Computed values

CoAuS₂ [#194] (temperature: 300 K) was studied in r2SCAN meta-GGA, where its κ_L along a in a single 100 nm grain equals 19 W m⁻¹ K⁻¹, its grain-interior phonon thermal conductivity parallel to b at 100 nm grain size equals 19 W m⁻¹ K⁻¹ and its lattice contribution to the thermal conductivity along c within one grain of size 100 nm equals 11 W m⁻¹ K⁻¹.